Simulation summary

Q: What does DFT-r2SCAN give for hexagonal YHSe in P6_3/mmc, no. 194?
A: The epitaxial strain on silicon (111) at the optimal symmetry-conserving lattice match is 0.1 %, the minimal coincident interface area (MCIA) with Si(111) at 2% tolerance is 13 Å², the misfit strain for the best simple symmetry-preserving match to Si(111) is 0.1 % and the epitaxial strain on Si(111) (best simple match) is 0.1 %.